DFT results

At the r2SCAN+rVV10 level, La5PdSe8 (I-4) shows a mean Bader basin volume (La) of 21.3 Å³, a mean Bader basin volume (Pd) of 21.0 Å³ and a mean Bader basin volume (Se) of 29.6 Å³. At the r²SCAN level, monoclinic GdWO4Cl (#12) shows an electrons per atom (filled shells, Gd 5d) of 1.1, a band centre from the valence band top (filled shells, Gd 5d) of -3.11 eV, an electrons per atom (filled shells, Gd 4f) of 7.1, a band centre from the valence band top (filled shells, Gd 4f) of -2.92 eV, an electrons per atom (filled shells, W 5d) of 3.1 and a band centre from the valence band top (filled shells, W 5d) of -4.44 eV. According to r2SCAN shifted to the HSE06 gap, monoclinic NaMgCuH4 (#11) has an onset of direct absorption at 1 per μm of 4.01 eV, a theoretical onset above band gap of 0.37 eV, an onset of direct absorption at 10 per μm of 4.44 eV, a direct absorption at 589 nm of 0.00 per μm and an efficiency of an ideal solar cell 0.5 μm thick by direct absorption of 0.0 %. According to r2SCAN+rVV10, tetragonal K3Ag2Br7 (#139) has an energy of formation of -1.16 eV per atom. According to r²SCAN, Li2EuGeSe2S2 (C2) has an energy above hull of 5 meV/atom, a cohesive energy of 3.87 eV/atom and a density of 4.31 g/cm³. At the HSE level, triclinic MnH2I5 (#1) shows a theoretical least direct gap of 0.91 eV. According to r²SCAN, tetragonal La2Pt4BiSb3 (#115) has a theoretical band gap of 0.00 eV. According to r²SCAN, tetragonal Na5LaMo4O16 (#88) has a bulk modulus of 51 GPa. At the r2SCAN+U level, monoclinic CaVSi2O7 (#5) shows a mean Bader basin volume (Ca) of 11.5 Å³, a mean Bader basin volume (V) of 7.0 Å³, a mean Bader basin volume (Si) of 2.8 Å³ and a mean Bader basin volume (O) of 14.2 Å³. At the r²SCAN level, tetragonal V3PdAu (#107) shows a plasma frequency of 3.22 eV, a rms Fermi velocity of 2.77 ×10⁵ m/s, a resistivity times mean free path of 14.3 ×10⁻¹⁶ Ω m², a lowest plasma frequency of 2.26 eV, a highest plasma frequency of 3.61 eV and a resistivity times mean free path along best axis of 11.5 ×10⁻¹⁶ Ω m². At the r2SCAN+rVV10 level, LiBa2Pd4Bi3 (P-4m2) shows a colour CIELAB (L*) of 72, a colour CIELAB (a*) of 4, a colour CIELAB (b*) of 6 and a colour CIELAB (C*) of 7. At the r2SCAN+rVV10 level, monoclinic K2ReS4 (#11) shows a plasma frequency of 0.90 eV, a rms Fermi velocity of 1.45 ×10⁵ m/s, a resistivity times mean free path of 94.6 ×10⁻¹⁶ Ω m², a lowest plasma frequency of 0.61 eV, a highest plasma frequency of 1.19 eV and a resistivity times mean free path along best axis of 59.1 ×10⁻¹⁶ Ω m². According to r²SCAN, monoclinic Hf2IrGa (#11) has a mean Bader basin volume (Hf) of 14.2 Å³, a mean Bader basin volume (Ir) of 26.2 Å³ and a mean Bader basin volume (Ga) of 19.6 Å³. At the HSE level, FrLiCm2O4 (Cmcm) shows a theoretical band gap of 4.00 eV. At the r²SCAN level, tetragonal PaPuO6 (#87) shows a nearest neighbours (Pu–O) of 1.90 Å and a nearest neighbours (Pa–O) of 1.96 Å. According to r²SCAN, Ba2MgZn (P4/mmm) has a resistivity times mean free path along worst axis of 18.4 ×10⁻¹⁶ Ω m².